* MoW$_{2}$Mn$_{6}$Pt$_{3}$ in #12: DFT-r2SCAN (remark: doubtful) total magnetic moment per atom 0.99 Bohr magnetons per atom
* Pt4AlGa3Ge4 in P-43m: DFT-HSE06 volume 17.6 A^3/atom